LDA predicts that CdAl4P4Te [R3m] has a ΔHf of -0.5 eV per atom. PBEsol gives Mg2CdZnO4 [Cm] (+1% biaxial strain in the (001) plane, other dimensions held) a lowest zone-centre optic mode frequency (negative when imaginary) of 75.87 cm⁻¹, a direction-averaged optical dielectric constant of 4.182 and a static refractive index n(0) averaged over directions of 2.045. r2SCAN predicts that the cesium silver bromide Cs3AgBr2 [I4/mmm] has a mh* (harmonic average over directions) of 0.730 mₑ. HSE06 gives intermetallic ScZrRuCo [P4mm] ((100) biaxial strain, ε = +2.4%) an electronic density of states near the Fermi level (within about 0.2 eV) of 0.229 states/eV per atom, an average vF of 5.751 10⁵ m/s, an energy relative to the unstrained structure of 14.76 meV atom⁻¹ and an average in-plane stress (σxx + σyy)/2 (tensile > 0) of 7.155 GPa. PBEsol gives the titanium niobium aluminum carbide TiNb2AlC2 [P63/mmc] an atomic volume of 13 Å³ per atom. r2SCAN predicts that the cobalt hafnium silicide Co2HfSi2 [I4/mmm] ((110) biaxial strain, ε = +1%) has a lowest zone-centre optic mode frequency (negative when imaginary) of 133.4 cm⁻¹. r2SCAN gives the titanium niobium aluminum carbide Ti2NbAlC2 [P63mc] a phonon-induced electrical resistivity parallel to the basal plane at room temperature of 30.58 μΩ-cm, a ρc (phonon-limited, 300 K) of 55.86 μΩ-cm, an e-ph coupling constant of 0.280 and an electronic mean free path at room temperature of 6.915 nm. HSE06 predicts that L12 NbRh3 ((110) biaxial strain, ε = +1.5%) has a lowest zone-centre optic mode frequency (negative when imaginary) of 126.1 cm⁻¹. HSE06 gives the hafnium gallium antimonide Hf2GaSb3 [P-4m2] (external pressure of 3 GPa) an atomic volume of 21 Å³ per atom. As measured, Al2O3 (corundum, R-3c) has a static permittivity of 9.8 (possibly at 500 C). r2SCAN predicts that theta-aluminum oxide [C2/m] has a static relative permittivity of 8. SOGGA predicts that Ca3N2 [P-3m1] (-1.2% biaxial strain in the (10-10) plane) has a lowest zone-centre optic mode frequency (negative when imaginary) of 119.2 cm⁻¹. PET-OMat-S (machine-learned potential) gives intermetallic Mo3Pd [Pm-3n] a ΔHf of 0.1 eV per atom. r2SCAN-L gives intermetallic VAl [R-3m] an electronic density of states near the Fermi level (within about 0.2 eV) of 0.913 states/eV per atom, an average vF of 3.105 10⁵ m/s and a total energy with respect to the Cmmm structure of 185.3 meV atom⁻¹. HSE06 predicts that CdZn4SeTe4 [R3m] ((10-10) biaxial strain, ε = +1.2%) has an atomic volume of 29 Å³ per atom. M08-HX predicts that the gallium aluminum phosphide GaAl5P6 [C222] has a computed direct band gap of 4.149 eV. PBEsol predicts that hexagonal close-packed aluminum (remark: without LO-TO splitting) has a highest phonon wavenumber at q = 0 (without LO–TO splitting) of 320 cm⁻¹.